Simulation summary

Crystal & System & Method & Remark & Favored charge state at E$_F$ = E$_V$ of orthorhombic Hf$_{0.5}$Zr$_{0.5}$O$_2$ [e] & Stable charge state with the Fermi level at the CBM of orthorhombic Hf$_{0.5}$Zr$_{0.5}$O$_2$ [e] \\
\hline
V_O + H near the interface of o-Hf$_{0.5}$Zr$_{0.5}$O$_2$(100) on amorphous SiO$_2$ & 5.7 Å deep in a-SiO$_2$, measured from interface 1 & hybrid DFT (HSE06) & one site in one model; shallow levels aren't counted; the passivant doesn't stay bonded at the defect; includes a wider rearrangement of the stack & 3 & -1 \\